| Formula | Symmetry | Case | Functional | Remark | Result |
|---|---|---|---|---|---|
| NbW4S10 | Cm | neutral S vacancy (site 3 of 10), 30-atom cell | r2SCAN+D3(BJ) | - | mean outward NN displacement Δr around the defect -0.019 Å; maximum change in position of a host atom 0.123 Å |
| Ba2SrNBi | P4/mmm, No. 123 | neutral Sr vacancy defect, calculated in a cell of 30 atoms | r2SCAN+D3(BJ)-ATM | doubtful | net spin magnetic moment per cell 0.500 μB; largest atomic spin magnetic moment 0.253 μB |
| Ruddlesden–Popper Sr3Ti2O7 | - | Sr-site Hf (9-fold site), dopant: Hf, 8.33% | PBEsol+DMFT | - | maximum long-time d-shell magnetic moment in the paramagnetic phase 0.058 μB; largest unscreened (instantaneous) d-shell local moment 1.161 μB |
| TaW4Mo4(100) surface | I4/mmm, No. 139 | 14.2 Å thick film | DFT (PBEsol) | - | work function φ 4.10 eV |